{"compound": "double perovskite strontium copper tungstate", "system": "(1 0 0) face, 5.4 Å slab", "method": "PBEsol+DMFT", "computed bandgap [eV]": 2.69}
{"compound": "NiSiP2", "space_group": "P3m1, #156", "system": "Ga_{Si}, 1 of 9 replaced", "method": "PBEsol", "substitutional energy [eV]": 0.15}
{"compound": "InAuSc", "space_group": "P63/mmc, #194", "method": "r2SCAN+SOC", "average DOS within approximately ±0.2 eV of the Fermi level [states/eV per atom]": 0.465}
{"compound": "AlZnAsS", "space_group": "R3m, #160", "system": "(11-20) face, 5.9 Å slab", "method": "LDA", "conduction band minimum below the vacuum level [eV]": 4.43}
{"compound": "FeCsF4", "space_group": "Pbcm, #57", "method": "PBEsol", "remark": "not the ground state", "highest spin moment of any atom [Bohr magnetons]": 4.005}
{"compound": "Hf2CN4", "space_group": "P-3m1, #164", "system": "(10-11) face, 8.5 Å slab", "method": "HSE06", "mean distance to the closest neighbouring atom [Å]": 1.705, "film thickness (nucleus to nucleus) [Å]": 7.239, "min. internuclear distance [Å]": 1.218}
{"compound": "Pd5Y2Si2", "space_group": "P4/mmm, #123", "method": "HSE06", "average DOS within approximately ±0.4 eV of the Fermi level [states/eV per atom]": 0.255}
{"compound": "IrCr", "space_group": "Cmmm, #65", "system": "(1 0 0) face, 8.6 Å slab", "method": "PBEsol", "net magnetization [Bohr magnetons per atom]": 0.11}
{"compound": "GaAlSe3", "space_group": "Cmc21", "system": "sheet, 2 layers", "method": "HSE06+D3", "mean distance to the closest neighbouring atom [Å]": 2.410, "thickness between the outermost atoms [Å]": 17.06, "mean layer spacing [Å]": 9.892}
{"compound": "AlNi7", "space_group": "I4/mmm, #139", "method": "r2SCAN+rVV10", "net magnetization [Bohr magnetons per atom]": 0.48}
{"compound": "AuY8Ge5", "space_group": "I-4, #82", "system": "As_{Ge} (site 1 of 2), 1 of 10 replaced", "method": "PET-MAD-S 1.6 (machine-learned potential)", "substitutional energy [eV]": -1.26}
{"compound": "ZnCd5S5Te", "space_group": "P3m1, #156", "system": "In_{Cd} (site 1 of 5), 1 of 20 replaced", "method": "PBEsol", "substitutional energy [eV]": 0.88}
{"compound": "AgPd5P", "space_group": "P4/mmm, #123", "method": "r2SCAN", "a [Å]": 3.931, "lattice parameter c [Å]": 6.923}
{"compound": "GaMg6O8", "space_group": "Fm-3m, #225", "method": "LDA", "average DOS within approximately ±0.4 eV of the Fermi level [states/eV per atom]": 0.549}
{"compound": "Mn2YbGe2", "space_group": "I4/mmm, #139", "system": "(1 0 0) face, 5.8 Å slab", "method": "PBEsol+SOC", "surface energy σ [J m⁻²]": 1.75}
{"compound": "ordered W0.5Mo2.5Ir2Pt", "space_group": "Pmm2, #25", "system": "Va_{Mo}⁰ (site 3 of 5), 48-atom simulation cell", "method": "HSE06", "average DOS within approximately ±0.4 eV of the Fermi level [states/eV per atom]": 0.542}
{"compound": "NiPtCo4Fe6", "space_group": "P4mm, #99", "method": "rSCAN", "remark": "doubtful: it includes the strain energy of another functional's geometry", "formation energy [eV per atom]": -0.18}
{"compound": "InIr2Ti", "space_group": "P4/mmm, #123", "system": "(1 1 0) face, 10.5 Å slab", "method": "mBEEF", "remark": "doubtful: it includes the strain energy of another functional's geometry", "surface energy σ [J m⁻²]": 1.91}
{"compound": "Cu3Au-type Cu3Pt", "system": "Sb_{Cu}, 1 of 24 replaced", "method": "mTASK", "average DOS within approximately ±0.4 eV of the Fermi level [states/eV per atom]": 0.272}
{"compound": "AgCu5", "space_group": "Cmmm", "system": "Mn substituting for Cu (site 2 of 3), 1 in 30", "method": "PBEsol", "average DOS within approximately ±0.4 eV of the Fermi level [states/eV per atom]": 0.326, "electron spin polarization in an energy window around EF [%]": -9.71, "net magnetic moment of the simulation cell (spin only) [Bohr magnetons]": 4.229, "highest spin moment of any atom [Bohr magnetons]": 3.674}
{"compound": "WTiO4", "space_group": "P21212", "system": "(100) surface, 4.6 Å film", "method": "HISS", "remark": "doubtful: this k-mesh is coarse for a metal", "ionization energy [eV]": 6.77}
{"compound": "NiSrSi3", "space_group": "I4mm, #107", "system": "(1 0 0) face, 12.4 Å slab", "method": "HSE06", "vacuum work function [eV]": 3.73}
{"compound": "VIr2Zn", "space_group": "P4/mmm", "system": "(110) surface, 9.9 Å film", "method": "r2SCAN", "vacuum work function [eV]": 5.03}
{"compound": "InY5Te4", "space_group": "I4/m, #87", "system": "(1 0 0) face, 9.6 Å slab", "method": "r2SCAN+SOC", "average DOS within approximately ±0.2 eV of the Fermi level [states/eV per atom]": 0.491}
{"compound": "Ag2Mg13", "space_group": "P-1, #2", "system": "Cu_{Ag}, 1 of 6 replaced", "method": "OFR2", "average DOS within approximately ±0.4 eV of the Fermi level [states/eV per atom]": 0.358}
{"compound": "Ca2Mg4Zn", "system": "(0001) film, about 15 Å thick (on the ordered crystal's own axes), with Ag for the outermost Mg", "method": "MS0", "remark": "doubtful", "average DOS within approximately ±0.2 eV of the Fermi level [states/eV per atom]": 0.594}
{"compound": "SnZn8Cu4", "space_group": "C2/m, #12", "system": "Va_{Zn}⁰ (14-fold site), 26-atom simulation cell", "method": "PBEsol", "average DOS within approximately ±0.4 eV of the Fermi level [states/eV per atom]": 0.290}
{"compound": "tetragonal iron disilicide", "system": "As_{Si}, 1 of 16 replaced", "method": "LDA", "average DOS within approximately ±0.4 eV of the Fermi level [states/eV per atom]": 0.490, "highest spin moment of any atom [Bohr magnetons]": 0.001}
{"compound": "Na2LiTlCl6", "space_group": "R3", "system": "neutral Li-on-Tl antisite, 40-atom cell, from the pure elements", "method": "HSE06", "remark": "doubtful: it includes the strain energy of another functional's geometry", "formation energy [eV]": 0.78}
{"compound": "chalcopyrite AgGaS2", "space_group": "I-42d", "system": "Y substituting for Ag, 1 in 16", "method": "rMS-RPBEl", "remark": "doubtful: the moment doesn't fit the electron count, so bands are partly filled on this k-mesh", "net magnetic moment of the simulation cell (spin only) [Bohr magnetons]": 1.579, "highest spin moment of any atom [Bohr magnetons]": 0.408}
{"compound": "Cd3CaO2S2", "space_group": "Pmm2, #25", "method": "r2SCAN+D4", "remark": "doubtful: it includes the strain energy of another functional's geometry", "mixing enthalpy with respect to Pmmn Ca2OS and Pmmn Cd2OS [meV per atom]": -34.59}
{"compound": "BiZn2Sr2AsF2", "space_group": "Imma, #74", "method": "SevenNet-0 (machine-learned potential)", "remark": "doubtful: the cell is unstable against strain in DFT", "modulus of rigidity (Hill average) [GPa]": 12.30, "isotropic Young's modulus in the Voigt–Reuss–Hill (VRH) scheme [GPa]": 33.97, "Poisson's ratio (Hill)": 0.380, "aggregate compressional wave velocity VP [km/s]": 3.282, "speed of sound (shear waves, polycrystal) [km/s]": 1.442, "θD from the mean sound velocity [K]": 172.9}